DFT results

Task: estimate the PET-OMat-S (machine-learned potential) result for TiTaN2 (P4/mmm) (+1% biaxial strain in the (001) plane).
Answer: ΔE vs. the undeformed cell 4.101 meV/atom and mean in-plane normal stress in the tension-positive convention 6.345 GPa

Task: estimate the PET-OMat-S (machine-learned potential) result for κ-carbide Fe3AlC (+1.5% uniaxial strain along [001], other dimensions held).
Answer: ΔE vs. the undeformed cell 3.106 meV/atom and longitudinal stress in uniaxial tension (+) or compression (−) 6.209 GPa

Task: estimate the SevenNet-0+D3(BJ) (machine-learned potential) result for TaNbO5 (Pmm2) (+1% uniaxial strain along [001]) (remark: doubtful).
Answer: ΔE vs. the undeformed cell 1.109 meV/atom and longitudinal stress in uniaxial tension (+) or compression (−) 2.812 GPa

Q: What does PET-OMAD-S (machine-learned potential) give for Ge2Si (P3m1) (+1% uniaxial strain along [11-20])?
A: The ΔE vs. the undeformed cell is 0.712 meV/atom and the longitudinal stress in uniaxial tension (+) or compression (−) is 1.082 GPa.

Q: What does PBE+D3 give for an ultrathin sheet of germanium monoselenide (+0.5% biaxial strain in its plane)?
A: The ΔE vs. the undeformed cell is 0.364 meV/atom and the mean in-plane 2D stress (positive = tensile) is 0.201 N/m.

Q: What does PET-OMat-S (machine-learned potential) give for rocksalt carborundum (+1% biaxial strain in the (001) plane)?
A: The ΔE vs. the undeformed cell is 2.537 meV/atom and the mean in-plane normal stress in the tension-positive convention is 4.624 GPa.

Task: estimate the DFT-PBE result for Sb2AsPO10 (C2) (+1.5% uniaxial strain along [001]).
Answer: ΔE vs. the undeformed cell 1.832 meV/atom and longitudinal stress in uniaxial tension (+) or compression (−) 3.224 GPa

Task: estimate the DFT-PBE result for In7GaAs8 (Pm) (-1.5% biaxial strain in the (001) plane).
Answer: ΔE vs. the undeformed cell 4.429 meV/atom and mean in-plane normal stress in the tension-positive convention -1.669 GPa

Q: What does DFT (r2SCAN) give for AgAlTe2 (I-42d) (+3% uniaxial strain along [100])?
A: The ΔE vs. the undeformed cell is 2.837 meV/atom and the longitudinal stress in uniaxial tension (+) or compression (−) is 1.015 GPa.

Task: estimate the DFT (LDA) result for CuSnO2 (P4mm) (-3% uniaxial strain along [100]) (remark: doubtful).
Answer: ΔE vs. the undeformed cell 6.526 meV/atom

Q: What does PET-OMAD-S+D3(BJ) (machine-learned potential) give for Ca3Zn6As3BiP2 (P31m) (+1.6% uniaxial strain along [11-20], other dimensions held)?
A: The ΔE vs. the undeformed cell is 2.062 meV/atom and the longitudinal stress in uniaxial tension (+) or compression (−) is 2.065 GPa.

Task: estimate the DFT-PBEsol result for Ba2HfZrO6 (P4/mmm) (-0.8% biaxial strain in the (110) plane).
Answer: ΔE vs. the undeformed cell 2.161 meV/atom and mean in-plane normal stress in the tension-positive convention -2.761 GPa

Task: estimate the PET-OMat-S (machine-learned potential) result for Zr2VRu3Si3 (Amm2) (+5.4% shear strain between [100] and [010]).
Answer: ΔE vs. the undeformed cell 15.95 meV/atom and τ 6.200 GPa

Task: estimate the PET-OMat-S+D3(BJ) (machine-learned potential) result for cuprous bromide-IV (+0.75% biaxial strain in the (001) plane).
Answer: ΔE vs. the undeformed cell 0.394 meV/atom and mean in-plane normal stress in the tension-positive convention 0.402 GPa

Task: estimate the PET-MAD-S 1.6 (machine-learned potential) result for BaHfGe2Cl (Cc) (+2.4% uniaxial strain along [100], other dimensions held).
Answer: ΔE vs. the undeformed cell 3.135 meV/atom and longitudinal stress in uniaxial tension (+) or compression (−) 1.584 GPa

Q: What does DFT-PBE give for LaScBiAlO6 (R3) (+1.8% shear strain between [11-20] and [1-100])?
A: The ΔE vs. the undeformed cell is 0.982 meV/atom and the τ is 1.306 GPa.